DFT results

r²SCAN+rVV10 predicts that a free-standing (-111) film of 6 cation layers cut from monoclinic (P21/c) ZrO2 (with 2 H2O taken up on each face, doped with 1 Al for Zr and 1 interstitial H per 44 Å² cell, dopants in the outermost cation layer) (remark: not checked against measurements) has a solution energy (corundum and H$_{2}$O consumed, monoclinic ZrO$_{2}$ formed) of 0.123 eV per Al. LDA on r²SCAN+rVV10 geometries predicts that an unsupported 6-cation-layer (010) slab cleaved from ferroelectric o-HfO$_{2}$ (Pca21) (polar axis c, 2×1 cell, bare, doped with 1 Al for Hf and 1 interstitial H per 53 Å² cell, dopants in the outermost cation layer at the face with the higher vacuum level before doping) (remark: not checked against measurements) has a solution energy (corundum and H$_{2}$O consumed, monoclinic HfO$_{2}$ formed) of -1.097 eV per Al and a ΔE$_{vac}$(doped) − ΔE$_{vac}$(undoped), both taken as the originally higher-E$_{vac}$ face minus the originally lower one of -0.94 eV.